{"formula": "V4NiGa", "sg": "Cmmm", "xc": "HSE06", "remark": "without LO-TO splitting", "highest zone-center phonon [cm-1]": 303}
{"formula": "BeAl2Te4", "sg": "No. 82", "xc": "PET-OMat-S (machine-learned potential)", "shear modulus (Hill average) [GPa]": 22.42, "Young's modulus (Hill average) [GPa]": 55.09, "elastic constant C11 [GPa]": 53.30, "elastic constant C12 [GPa]": 25.66, "elastic constant C13 [GPa]": 23.29, "elastic constant C33 [GPa]": 53.52}